At the transition-state theory on optB88-vdW//r2SCAN+rVV10 level, the reaction Hf(NMe2)4 → C8H23HfN4* + H* (by C-H scission, on the surface's metal atoms; Hf(NMe2)4 = tetrakis(dimethylamido)hafnium) on bare cubic TaN(100), distorted (at a gas pressure of 10 Pa, in a 1.54 nm² simulation cell) (remark: r2SCAN+rVV10 missed its lab check on sticking probabilities; a structure isn't fully relaxed; its electronic state is in doubt; the ideal slab's distortion is peculiar to this cell) shows a log k_b (base 10, backward reaction, s⁻¹) at 250 °C of 2.4 and a base-10 logarithm of the reactive sticking coefficient, 250 °C of 0.0.